We ran r²SCAN + one-dimensional multiphonon theory with HSE06 coupling on lithium replacing gallium complexed with scandium replacing gallium in GaN (net spin 2 μB at charge 0 and 1 μB at charge -1) (remark: the spin is unsure; from an extrapolated curve; near or past the s-wave limit, so it only shows fast capture; such values missed their lab check badly, and real capture can be far faster) and found that its direct NMP hole capture cross section, 300 K, charge state -1 is 1.8e-13 cm².
We ran r²SCAN ΔSCF on HSE06 geometries on an O atom (bonded to 2 Si at 1.61 to 1.62 Å with an angle of 150°; 2.3 Å from the defect's centre; 6.5 Å into the amorphous SiO2 from the other interface) at an O vacancy (charge +1; spin moment 1 μB; 5.9 Å into the amorphous SiO2 from the interface) in a stack of amorphous SiO$_{2}$ with an amorphous Al$_{2}$O$_{3}$ overlayer (remark: atoms' shifts narrowly missed their lab check; one small model of the interface; the mean of any spin-split line; includes this model's interface dipole) and found that its O 1s core-level shift with respect to the mean binding energy in the interior of a-Al$_{2}$O$_{3}$ without the defect is 1.41 eV.